DFT results

* Rh(CH₃)F₅ adsorbed on RhAl(110) exposing both Al and Rh atoms: r2SCAN+rVV10//rev-vdW-DF2 (remark: the same calculation in rev-vdW-DF2 missed its lab check; some starts fell apart, so it may be short-lived) energy of formation from Rh(s), CH₄(g), HF(g) and H₂(g) 0.64 eV
* As dangling-bond centre with one As, one Ga and one In neighbour near the interface of Al₂O₃ and As-terminated In₀.₅Ga₀.₅As(001), 1.4 Å into the In0.5Ga0.5As from interface 2, the lower As-terminated (001) face of In0.5Ga0.5As against Al2O3, total charge 0, reaction: among the atoms of As• + HCl, a step that breaks As-H and forms As-H: RPBE (remark: one path at one site in one model; a more direct path may be much lower; not checked against measurements) activation energy of the forward reaction 1.30 eV, reverse energy barrier 1.44 eV